At the PBEsol level, InB$_{3}$NP$_{3}$ (#6) shows a R at 589 nm of 36.30 %, a real part of the complex refractive index at 193 nm of 1.577 and a 193 nm extinction coefficient of 2.242.
At the LDA level, Cr$_{3}$Ni$_{2}$ (#123) (remark: doubtful: it relaxed to a cell whose proportions differ from the given one's by over 8%) shows a heat of formation of 0.23 eV per atom.
According to rSCAN, Ti$_{2}$BN (#63) (uniaxial [010] strain of +3%) has a theoretical energy gap of 0.00 eV.
According to PBEsol, InCr5S8 (C2/m) has a maximum spin magnetic moment on a single atom of 2.836 μB.
According to LDA, Ga$_{5}$Al$_{3}$PSb$_{7}$ (#25) has a hole effective mass m$_{h}$* harmonically averaged over directions of 0.087 m_0.
According to SevenNet-0+D3(BJ) (machine-learned potential), C$_{10}$H$_{15}$N$_{3}$S$_{8}$ (#1) has a heat of formation of -0.09 eV per atom.
At the r²SCAN+rVV10 level, Ti$_{3}$Pt$_{12}$Cu (#123) shows a cell volume per atom of 14.7 Å³/atom.
At the MS-B86bl level, Fe$_{6}$PtNi (#123) (P4/mmm ordered phase, 33% dissimilar pairs) shows a magnetic moment per atom of 2.21 μ_B/atom.